Computed values

BaCuBi (space group P-6m2), (11-20) surface, 9.3 Å film by r²SCAN+SOC -> surface energy γ 0.6 J m-2
Zr$_2$HfAl$_4$C$_6$ (space group R$\bar{3}$m, No. 166), neutral zirconium interstitial, 52-atom cell, μ$_i$ = μ$_i$(pure element) by GGA-PBEsol -> E$_f$ 1.1 eV
PuAl4 (space group Imma), (100) surface, 8.8 Å film by PET-OMat-S (machine-learned potential) (remark: not the ground state) -> surface energy γ 1.1 J m-2
Ni$_4$Pt$_5$Co (space group P4/mmm, No. 123), zinc dopant on a platinum site (site 2 of 3), 20% Zn doping by GGA-PBEsol -> D(E) averaged from about 0.4 eV below to about 0.4 eV above E$_F$ 1.288 states/eV per atom, spin polarisation in the vicinity of the Fermi level -27.47 %, M$_{tot}$ per cell 4.504 Bohr magnetons, largest on-site spin moment 1.911 Bohr magnetons